Simulation summary

| Compound | Space group | System | Theory | Remark | ΔE_sub [eV] |
|---|---|---|---|---|---|
| orthorhombic Ag₅In₃ | Cmmm, orthorhombic | Au_Ag (site 1 of 3), 1 in 20 | GAM | - | -0.1 |
| Ga4AlN5 | Imm2 | O substituting for N (next to 4 Ga), 1 in 25 | GGA-PBEsol | - | -0.8 |
| tetragonal NiCu₂Al₃ | P4/mmm, tetragonal | Li_Cu, 1 in 8 | GGA-PBEsol | - | 0.1 |
| tetragonal MoGa₃ | P4₂/mnm, tetragonal | Zn_Ga (3-fold site), 1 in 24 | HSE06 hybrid DFT | doubtful: it includes the strain energy of another functional's geometry | 1.1 |